{"compound": "alpha-Al2O3", "space_group": "R-3c", "system": "native aluminum interstitial, -2 charge state, S = 1/2, symmetry close to C3", "method": "HSE06", "remark": "the state is in doubt", "sum of Al atomic spin populations [electrons]": 0.67, "sum of O atomic spin populations [electrons]": 0.33}
{"compound": "wurtzite AlN", "space_group": "P63mc", "system": "O on N's site, charge 0, spin 1/2, about Cs symmetry", "method": "DD-PBE0 on HSE06 geometries", "remark": "this charge is never the stable one", "sum of Al atomic spin populations [electrons]": 0.59, "sum of N atomic spin populations [electrons]": 0.30, "sum of O atomic spin populations [electrons]": 0.11}